Calculations on Ti at the B position (Ti(B)) in cubic boron nitride (BN) (#216) (charge 0, spin 1/2, about D2d symmetry, nucleus: B with 4 N at 1.52 to 1.58 Å, 2.62 Å from the atom with the most spin, mean of 8 alike) with r2SCAN on HSE06 geometries (remark: in a test radical the isotropic part was over 25% off the all-electron value) yield a ¹¹B Fermi contact term A_iso of 13.6 MHz and a dipolar hyperfine coupling T of ¹¹B (A∥ = a_iso + 2T) of 1.36 MHz.